Simulation summary

Q: What does r2SCAN+rVV10 give for Bi3PtPd4Ba2 [P-4m2]?
A: The bandgap calculated with spin–orbit coupling (SOC) is 0.00 eV.

Task: estimate the HSE06 result for Pt2Li3As [I41/amd].
Answer: bandgap calculated with spin–orbit coupling (SOC) 0.00 eV

Q: What does r2SCAN give for La2YPt4Ga3 [P-4m2]?
A: The bandgap calculated with spin–orbit coupling (SOC) is 0.00 eV.

Q: What does r2SCAN give for Hf3ZrAs2P2 [P3m1]?
A: The bandgap calculated with spin–orbit coupling (SOC) is 0.00 eV.

Task: estimate the HSE06 result for SnGa2InS6 [C2/c].
Answer: bandgap calculated with spin–orbit coupling (SOC) 0.00 eV

Q: What does r2SCAN give for NiHf2Si2 [P4/mbm]?
A: The bandgap calculated with spin–orbit coupling (SOC) is 0.00 eV.

Q: What does r2SCAN give for AuCu9Pd2 [P4/mmm]?
A: The bandgap calculated with spin–orbit coupling (SOC) is 0.00 eV.

Task: estimate the r2SCAN result for GaPt4Ti5 [P4/mmm].
Answer: bandgap calculated with spin–orbit coupling (SOC) 0.00 eV